Calculated properties

[r2SCANh] MnNiCuO4 (Imma): E_f = -1.5 eV/atom
[r2SCAN] Co3ScC (Pm-3m): E_f = -0.2 eV/atom
[Boltzmann equation in r2SCAN] zircon VGdO4 (remark: without scattering by spins): lattice thermal conductivity anisotropy ratio κ_max/κ_min at room temperature (BTE, r2SCAN) = 1.24, lowest directional κL at room temperature (r2SCAN) = 7.51 W/(m·K), κl,avg (300 K, phonon BTE, r2SCAN) = 8.11 W/(m·K) [measured: thermal conductivity 9.63 W/(m K) (zircon, single crystal, along a, 300 K, 1.3 at% Nd)]
[r2SCAN] Rh2Cr2N (P4/mmm): E_f = -0.2 eV/atom
[r2SCAN+rVV10] Sn2MgAs2 (Cmc21): net magnetic moment μ = 0.0 μB/atom
[Meep, on r2SCAN] Fe8Al2Si (C2/m): wire-grid polarizer extinction ratio at 193 nm = 26.3 dB, wire-grid transmittance T at λ = 193 nm = 28 %
[r2SCANh] TmPb2SbO6 (C2/c): optical dielectric constant = 4.92, lowest optical phonon frequency at Γ = 47 cm^-1, highest zone-centre phonon wavenumber with the longitudinal-optical (LO) correction = 762 cm^-1
[Boltzmann equation in the hybrid HSE06] CoCu2SiO5 (C2/c), temperature: 300, grain: 50 (remark: without scattering by spins): average κL at room temperature (HSE06, BTE) = 1.62 W/(m·K), min. principal κL (300 K, BTE, HSE06) = 1.06 W/(m·K), κph anisotropy ratio (max/min, 300 K, HSE06-BTE) = 2.27, isotropically averaged κph for 50 nm grains at room temperature at the HSE06 level = 1.4 W/(m·K)